Simulation summary

free-standing TiO2(001) thin film (rutile, P42/mnm, 10 cation layers), 2×2 cell, 4 × (O → 2 F) on each face, 84 Å² cell; r²SCAN+rVV10 (remark: the same calculation in HSE06 missed its lab check; the k-mesh can miss a band edge); ionisation energy (from the bulk band edge, mean of both faces): 8.64 eV
a-In-Zn-O (cation ratio In:Zn = 1:5), O atom (neighbours Zn at 1.91 Å (which has 4 O), Zn at 1.96 Å (4 O), Zn at 2.02 Å (4 O), Zn at 2.02 Å (3 O); 2.6 Å from the defect) at an O vacancy holding one H (charge -1; as H on metal; the missing O was bonded to 4 Zn; nearest metals Zn at 1.7 Å, Zn at 1.8 Å, Zn at 1.9 Å, Zn at 2.1 Å and Zn at 3.2 Å); LAK ΔSCF on r²SCAN geometries (remark: not checked against measurements; a learned potential made the glass; it may ionize in a larger cell; metals trap two of the electrons, and in HSE06 such forms are almost never as stable as charge +1; without the cell's charged background, about 0.2 eV higher per unit of positive charge); core-level O 1s binding-energy shift (relative to its element's mean in the defect-free film): -0.16 eV
α-quartz SiO2 [P3221, No. 154], copper–hafnium defect pair (Cu_i–Hf_Si), most stable geometry for each charge state; r2SCAN meta-GGA (remark: not checked against measurements); transition level above valence band (+2/+1): 0.66 eV; pressure coefficient of the transition level's height above the valence band (+2/+1): 67 meV/GPa; pressure coefficient of the transition level's depth below the conduction band (+2/+1): 26 meV/GPa
Ir(100) surface carrying 6.8 adsorbed chlorine atoms per nm², with no termination before adsorption, 1.18 nm² supercell; r²SCAN+rVV10 (remark: this method missed its lab check on level shifts); work function: 5.48 eV; change in work function from the unmodified surface: -0.26 eV
Ni(CH2CHCH2)Cp adsorbed on Ni/Si-terminated NiSi(010) (axes b < a < c); detailed balance with unit sticking on rev-vdW-DF2 (remark: this method missed its lab check on binding energies); log10 of the desorption rate constant in s⁻¹ (200 °C): -9.0; log10 of the desorption rate constant in s⁻¹ (300 °C): -4.1; log10 of the desorption rate constant in s⁻¹ (400 °C): -0.7
bare Rh(111), Cl atom (in Cl4Nb; bonded to Nb) of reacted NbCl5 (split into Cl4Nb (on Rh) and Cl (on Rh)), coverage 1.01 per nm²; RPBE ΔSCF on r²SCAN+rVV10 geometries (remark: not checked against measurements; other products may be lower); core-level Cl 2p3/2 binding-energy shift (relative to Cl bonded to Nb in gaseous NbCl5, a mean over 5 such atoms, after adding the adsorbate-free surface's work function): -2.70 eV
SiHCl3 on Co/Si-terminated CoSi(100) with preadsorbed acac (2.6 nm⁻²), 1.56 nm² cell, acac: acetylacetonate; rev-vdW-DF2 (remark: this method missed its lab check on clean surfaces); adsorption energy (negative if bound): -0.53 eV
4H-SiC, sulfur incorporated on the silicon sublattice (S_Si), 4H polytype, charge 0, Cs symmetry, local vibrational mode: the 3rd highest of 4 found about its light atoms, mostly of atoms other than the defect's S, in a phonon gap; r2SCAN meta-GGA (remark: its lab check passed, but had no case like this); isotope shift of the harmonic wavenumber (³⁴S in place of ³²S at the defect's S): -1.6 cm-1; isotope shift of the harmonic wavenumber (¹³C in place of ¹²C at a C 1.81 Å from the defect's S): -21.4 cm-1
adsorbate-free AlAs(110), reaction GaCl(g) → GaCl* (adsorption of a growth species), cell area 1.36 nm²; r²SCAN+rVV10 (remark: charges from the smooth valence density); Bader charge of the adsorbed Ga atom: 0.43 e; Bader charge of the adsorbed Cl atom: -0.77 e
a-In-Zn-O (cation ratio In:Zn = 5:1), In atom (with a share of the trapped electrons; neighbours O at 2.16, 2.16, 2.19 and 2.33 Å; nearest metal In at 2.93 Å; 1.87 Å from the defect) at an O vacancy (charge 0; the missing O was bonded to 3 In; nearest metals In at 1.5 Å, In at 1.9 Å, In at 2.7 Å, In at 2.8 Å and Zn at 2.9 Å); r2SCAN meta-GGA (remark: a learned potential made the glass); gain of s electrons in the atom's sphere (relative to the same atom without the defect): 0.09
N/Mo(110) at a coverage of 7.2 atoms/nm², recoil ejection of MoN from the surface, single trajectory, E_recoil = 16.71 eV, whole-group kick of MoN (shared ligands counted) outward along the normal, 10 Mo-Mo + 1 Mo-N + 2 N-Mo anchoring bonds, Mo depth 1.01 Å below the highest atom, 0.84 nm² cell at 0 K; r²SCAN molecular dynamics; gain in potential energy (at 9.68 fs): 1.58 eV; gain in potential energy (at 20.18 fs): 3.35 eV; gain in potential energy (at 31.38 fs): 5.10 eV; gain in potential energy (at 45.46 fs): 6.29 eV; gain in potential energy (at 60.74 fs): 7.10 eV; gain in potential energy (at 76.95 fs): 7.73 eV
In0.5Ga0.5As (110) surface, bare before adsorption, with 8.2 × 10¹⁴ Cl atoms/cm² adsorbed, 1.46 nm² supercell; r²SCAN+rVV10 (remark: a rebuilt layer, which a real surface needn't reach; from a provisional projection; the alloy is an ordered stand-in); mean ICOHP of the intact back bonds to As before the modification (surface In bonded to 1 Cl of the added atoms): -4.23 eV; mean ICOHP of the intact back bonds to As after the modification (surface In bonded to 1 Cl of the added atoms): -4.41 eV
Rh-atom interstitial in amorphous SiCN:H film material with hydrogen concentration of 21 at.%, q = 0, average of the lowest-energy sites of the cells; HSE06 on r²SCAN geometries (remark: not checked against measurements; the glass is a bond-switching model; the guest binds to a flaw of the glass in some cells; the glass settled further in some cells); solution energy (against a free Rh atom): -4.34 eV
alpha-quartz GeO2, silicon interstitial (Si_i), at the chemical-potential limit giving the lowest formation energy, Δμ(Si) = -3.78 eV (elemental reference); r²SCAN with HSE06 band edges (remark: a lower state may be missing; an unsure finite-size correction; the guest may have taken a host atom's site; not checked against measurements); formation energy with Fermi level at valence band top (charge +2): -3.95 eV; formation energy with Fermi level in mid gap: 1.53 eV
product complex of the gas-phase ligand exchange Ni(tmeda)Cl2 + Al(CH3)3 → Ni(tmeda)(CH3)Cl + Al(CH3)2Cl, triplet; tmeda: tetramethylethylenediamine; r²SCAN-D4//ωB97X-D3(BJ) (ωB97X-V for some structures) (remark: not checked against measurements); enthalpy at 298 K relative to the separated reactants: -106.9 kJ/mol
amorphous InGaZnO4 quenched at 3 K/ps, interstitial H (charge 0; as H on metal; nearest metals Zn at 1.7 Å, In at 2.4 Å, Ga at 2.5 Å, Ga at 2.6 Å and In at 3.0 Å); HSE06 hybrid DFT (remark: not checked against measurements; a learned potential made the glass); energy relative to the mean of the two neighbouring charge states (positive if this form is never stable, counting only the hydride at -1): 2.07 eV
ordered GeSe0.25S0.75 [P-1, No. 2], copper incorporated on the germanium sublattice (Cu_Ge), ordered-alloy host, defect on the 2i Wyckoff position with 2 S and 1 Se neighbours (mean distance 2.48 Å), growth extreme that favours the defect, μ_Cu − μ_Cu(elemental) = -0.37 eV, μ_Ge − μ_Ge(elemental) = 0 eV; r²SCAN+rVV10 with HSE06 band edges (remark: the defect may not keep this charge in a larger cell; not checked against measurements); formation energy with Fermi level at valence band top (charge +1): 1.40 eV
hydroxylated (0001) face of hexagonal-phase La2O3 in a rearranged configuration with OH, after adsorbing 3.3 molecules of HCl per square nanometer, reaction HCl(g) → HCl(surface, split or whole), 1.20 nm² supercell; rev-vdW-DF2//r²SCAN+rVV10 (remark: not checked against measurements; a rebuilt layer, which a real surface needn't reach); mean reaction energy (from 1.7 per nm² up to this coverage): -2.01 eV
gallium on the silicon site near the interface of SiO2 on polar-face Al0.25Ga0.75N, d = 6.0 Å into a-SiO2 from the metal-polar (0001) Al0.25Ga0.75N interface (#1), 4 O nearest neighbours; HSE06 hybrid DFT (remark: one site in one model; includes a wider rearrangement of the stack; involves a charge at which the stack's own anions bond to each other; this method missed its lab check); effective correlation energy U (charge 0): 0.39 eV
Si(001)/SiO2 interface, model 3, Si dangling bond (backed by three Si, a centre of the Pb family) near the interface, 0.9 Å into the Si from interface 1, total charge 0, reaction: Si-F → bare Si + F in a nearby bond; HISS (remark: one path at one site in one model; not checked against measurements); reaction energy (final less initial state): 1.87 eV
zinc-blende CdTe, hydrogen–vacancy defect pair (H_i–V_Cd), most stable geometry for each charge state; r2SCAN meta-GGA (remark: not checked against measurements); relaxation volume (charge -1, Fermi level at the valence band top): -18.5 Å³; relaxation volume (charge -1, Fermi level at the conduction band bottom): -31.2 Å³; slope of the formation energy with tensile biaxial strain in the (001) plane (charge -1, Fermi level at the valence band top): 30 meV/%; slope of the formation energy with tensile strain under uniaxial stress along [110] (charge -1, Fermi level at the valence band top, minimum over orientations): 11 meV/%; slope of the formation energy with tensile strain under uniaxial stress along [110] (charge -1, Fermi level at the valence band top, maximum over orientations): 19 meV/%
In-Ga-Zn oxide (amorphous, 3:1:1 metal atomic ratio), In atom (with a share of the trapped electrons; neighbours O at 2.08, 2.14, 2.23 and 2.28 Å; nearest metal In at 2.76 Å; 2.11 Å from the defect) at an O vacancy with one H 3.6 Å away (charge -1; as H on metal; the missing O was bonded to 2 In and 1 Zn; the metals nearest to the vacant site are In at 1.6 Å, In at 2.1 Å, In at 2.2 Å, Zn at 2.6 Å and Zn at 3.1 Å); r2SCAN meta-GGA (remark: a learned potential made the glass; it may ionize in a larger cell; metals trap two of the electrons, and in HSE06 such forms are almost never as stable as charge +1); gain of s electrons in the atom's sphere (relative to the same atom without the defect): 0.12
rhombohedral LaAlO3 [R-3c, No. 167], hydrogen–calcium defect pair (H_i–Ca_La), q = 0; r2SCAN meta-GGA; Bader charge of O (one atom 1.9 Å from the defect's centre, the lower in value of 2 sorts there): -1.56 e; Bader charge of O (one atom 1.9 Å from the defect's centre, the higher in value of 2 sorts there): -1.50 e; Bader charge of O (one atom 2.3 Å from the defect's centre): -1.57 e; Bader charge of O (one atom 2.6 Å from the defect's centre): -1.56 e; Bader charge of Al (one atom 2.7 Å from the defect's centre): 2.51 e; Bader charge of O (one atom 2.7 Å from the defect's centre): -1.56 e
Si–O hydrolysis assisted by H3PO4(aq) in borosilicate glass modeled as the Si(OH)3–OB(OH)2 cluster, associative attack at 1 molar etchant, with 3 more water molecules included explicitly; ωB97M-V/C-PCM//B3LYP-D4 (remark: this method missed its lab check); Gibbs energy of the product complex relative to the separated reactants (25 °C): 17.3 kJ/mol
reaction Al(CH3)2Cl* → Al(CH3)2* + Cl* on Al-terminated θ-CuAl2(001) precovered with 3.8 (Cp) per nm², supercell area of 1.83 nm²; harmonic transition-state theory on RPBE//rev-vdW-DF2 (remark: the barrier may be far too high, as the path may not begin at the reactant's lowest pose; the surface itself rearranges; the layer rearranges into a higher form than its reference, and a lower one may exist; the search may have missed a lower arrangement of the layer; any barrier to entering the layer is left out; only an estimate, as no saddle converged; may be too fast, as any rise to the separated fragments isn't counted); log10 of the reaction probability per collision from the gas (300 °C, if the layer doesn't block it): -14.3
MgAl2O4 spinel, vanadium incorporated on the magnesium sublattice; DD-RSH-CAM; distance from the V atom to its nearest neighbour, O (charge 0): 2.01 Å; displacement of the V atom from the lattice site (charge 0): 0.03 Å; distance from the V atom to its nearest neighbour, O (charge -1): 1.99 Å; displacement of the V atom from the lattice site (charge -1): 0.30 Å
m-HfO2, vanadium incorporated on the hafnium sublattice, charge 0, spin 1/2, about C1 symmetry, nucleus: O with 1 V at 1.95 Å and 2 Hf at 2.05 to 2.06 Å, 1.95 Å from the atom with the most spin; r²SCAN on HSE06 geometries; quadrupole coupling eQVzz/h of ¹⁷O: -2.37 MHz; net spin on the atom (in its Voronoi cell): 0.002 electrons
β-Si3N4(0001) with surface densities of 6.0 nm⁻² for NH2 and 6.0 nm⁻² for NH, band of the rock of NH2 bonded to Si (mixed with the Si-N stretch of NH bonded to Hf and Si; the lower in wavenumber of 2 such; one mode per cell) at the reacting site after the step N-H* + HfCp(NMe2)3 → N-Hf(C5H5)(NMe2)2* + HNMe2, 1.5 nm² surface cell; DFT (PBEsol) (remark: such values missed their lab check in r2SCAN+rVV10; the product may have lower forms); harmonic wavenumber: 862 cm-1
bare Cu(100), band of the rock of CH3 bonded to Si (the lower in wavenumber of 2 such; 3 modes per cell) at the reacting site after the step SiMe3(NMe2) → SiMe3* + NMe2*, 1.0 nm² cell; DFT (PBEsol) (remark: such values missed their lab check in r2SCAN+rVV10; the product may have lower forms); harmonic wavenumber (intensity-weighted mean): 676 cm-1
PtSi [Pnma], MnP-type structure, axes b < a < c, in shear on (101) along [010], other stresses relaxed; r2SCAN meta-GGA (remark: in r2SCAN the structure is unstable, or nearly so, even before it's strained); distance between the Pt-Si neighbours that the load stretches most (at 14% shear strain): 3.145 Å; distance between the Pt-Si neighbours that the load stretches most (at 15.4% shear strain): 3.199 Å; distance between the Pt-Si neighbours that the load stretches most (at 17.5% shear strain): 3.296 Å; distance between the Pt-Si neighbours that the load stretches most (at 21% shear strain): 3.628 Å
pre-abstraction complex for Ti(CH3)Cl3 + CH3 → Ti(CH3)Cl2 + CH3Cl (gas phase), calculated as a doublet; PW6B95-D3(BJ)//ωB97X-D3(BJ) (remark: not checked against measurements); enthalpy at 298 K relative to the separated reactants: -11.8 kJ/mol
a-Ga-Zn-O (cation ratio Ga:Zn = 5:1), O atom (neighbours Ga at 1.87 Å (which has 4 O), Ga at 1.90 Å (5 O), Ga at 1.92 Å (4 O); 2.57 Å from the defect) at interstitial H (charge -1; as H on metal; nearest metals Ga at 1.7 Å, Zn at 1.7 Å, Ga at 3.0 Å, Ga at 3.1 Å and Ga at 3.2 Å); HSE06 ΔSCF on r²SCAN geometries (remark: not checked against measurements; a learned potential made the glass; usually not the lowest form at this charge; includes a lasting rearrangement of the glass; without the cell's charged background, about 0.2 eV higher per unit of positive charge); core-level O 1s binding-energy shift (relative to its element's mean in the defect-free film): -0.06 eV